clean Ir(111), surface Ir atom (bonded to 9 Ir, and to Cl of the adsorbate; level with the adsorbate-free surface's top heavy atom; one of 4 alike) beside reacted WOCl4 (split into Cl3OW (on Ir) and Cl (on Ir)), adsorbed at an areal density of 0.98/nm² / PBEsol ΔSCF on r²SCAN+rVV10 geometries (remark: its lab check passed, but had no case like this; other products may be lower) / core-level Ir 4f7/2 binding energy (from the Fermi level, calibrated to one measured line): 60.50 eV / core-level Ir 4f7/2 binding-energy shift (relative to the substrate's own line): -0.31 eV